{"formula": "Ga6AsP4N", "sg": "P1", "xc": "PBEsol+D3", "ΔE_mix vs. Cc Ga3P2N and Cc Ga3AsP2 [meV/atom]": 34.17}